First-principles data

DD-r²SCANH predicts that La3Au3Sb2AsH3 (space group R3) has a computed bandgap of 0.72 eV.
r²SCAN predicts that KNa2RbAg2Bi2 (space group Pm) has a m_h* (harmonic average over directions) of 0.652 m_e and a highest phonon frequency at q = 0 for the cell used in the calculation of 169.8 cm-1.